Computed values

## an O vacancy near the interface of Si4O5N2 on Si(001), 0.3 Å into the amorphous Si4O5N2 from interface 1, total charge 0, reaction: Si-Si + HF → Si-F + H-Si
hybrid DFT (HSE06) results
remark: one path at one site in one model; the reactants have a lower arrangement; not checked against measurements
IS energy referenced to the separated reactants, neutral site and gas-phase HF: 0.92 eV